First-principles data

Task: estimate the r²SCAN result for a (001) slab of orthorhombic GaCu2La2 (space group Immm).
Answer: molecular H2O adsorption energy (DFT, r2SCAN) -0.85 eV

Task: estimate the r²SCAN result for a (001) slab of tetragonal In5CoY (space group P4/mmm).
Answer: molecular H2O adsorption energy (DFT, r2SCAN) -0.92 eV

Task: estimate the r²SCAN result for a (112) slab of monoclinic Sn2Cu5S7 (space group C2).
Answer: molecular H2O adsorption energy (DFT, r2SCAN) -0.38 eV

Task: estimate the r²SCAN result for a (010) slab of orthorhombic InSr (space group Fdd2).
Answer: molecular H2O adsorption energy (DFT, r2SCAN) -0.86 eV